Sn₂Au₂Pd (C2/c) by HSE12s => density of states N(E) averaged over approximately EF ± 0.4 eV 0.306 states/eV per atom
Cu₂YLaS₂Te₂ (Pc) by PBEsol => ΔEf -1.27 eV/atom
RbFeO6I (P312), (11-20) surface, 5.0 Å film by PBEsol+DMFT => maximum long-time d-shell magnetic moment in the paramagnetic phase 3.736 μ_B, largest instantaneous d-shell magnetic moment 3.861 μ_B
Ga₃NiMg₂ (Cmcm) by PET-OMat-S (machine-learned potential) => B0 73 GPa
(101̄0)-oriented GaPd₂Sc surface (P6₃/mmc), 11.1 Å thick by HSE12s => WF 3.73 eV
CrTiHf₂N₄ (I4̄m2) by HSE06 => magnetic moment 0.40 Bohr magnetons per atom
CsRb2YI6 (R3), Br substituting for I (site 1 of 2), 1 in 18 by MS-B86bl (remark: doubtful: it includes the strain energy of another functional's geometry) => substitution energy -0.58 eV
Al₂CuPt₂ (P4/mbm), Fe_Pt, substitution level 1/12 by SOGGA (remark: doubtful: it includes the strain energy of another functional's geometry) => substitution energy 1.74 eV